Within GW (G0W0 from PBE), tetragonal hafnium zirconate (space group P-4m2, no. 115) (under biaxial strain of +2.4% in the (001) plane) is found to have a theoretical smallest direct gap of 5.411 eV.